At the GGA-PBEsol level, randomly placed Pd atoms on Ru sites in RuAl in Pm-3m (11.8 per 100 lattice sites, or 24% of the Ru sites) shows a minimum interatomic distance r_min for Pd-Pd pairs of 2.92 Å, a smallest separation between any palladium atom and its nearest ruthenium neighbour of 2.92 Å, a smallest separation between any palladium atom and its nearest aluminum neighbour of 2.54 Å, a minimum interatomic distance r_min for Ru-Ru pairs of 2.93 Å, a smallest separation between any ruthenium atom and its nearest aluminum neighbour of 2.50 Å and a minimum interatomic distance r_min for Al-Al pairs of 2.78 Å.